ZrSe2, 2D slab / DFT (PBE) / ionisation energy 5.62 eV